First-principles data

Task: estimate the r2SCAN result for CdIn2GeN4 (I-42m).
Answer: r2SCAN high-frequency relative permittivity 7.73

Q: What does r2SCAN give for AgCu2PSe4 (I-42m)?
A: The r2SCAN high-frequency relative permittivity is 11.53.

Q: What does r2SCAN give for Sr3Sc4O9 (R3)?
A: The r2SCAN high-frequency relative permittivity is 4.01.

Q: What does r2SCAN give for MgAl2SiN4 (Pmn2_1)?
A: The r2SCAN high-frequency relative permittivity is 4.14.

Q: What does r2SCAN give for AgCd2AlTe4 (I-42m)?
A: The r2SCAN high-frequency relative permittivity is 7.53.

Task: estimate the r2SCAN result for ZnAl2GeN4 (Pmn2_1).
Answer: r2SCAN high-frequency relative permittivity 4.78

Task: estimate the r2SCAN result for ZnIn2SnP4 (I-42m).
Answer: r2SCAN high-frequency relative permittivity 10.07

Task: estimate the r2SCAN result for CsGe3As3 (Pnma).
Answer: r2SCAN high-frequency relative permittivity 9.90

Task: estimate the r2SCAN result for MgGa2SiAs4 (I-42m).
Answer: r2SCAN high-frequency relative permittivity 10.23

Task: estimate the r2SCAN result for wurtzite MgSe (P6_3mc).
Answer: r2SCAN high-frequency relative permittivity 4.24
When MgSe (rock-salt, Fm-3m) is measured, the electronic permittivity is 5.95.

Q: What does r2SCAN give for CsAgP2O6 (P2_1/c)?
A: The r2SCAN high-frequency relative permittivity is 2.55.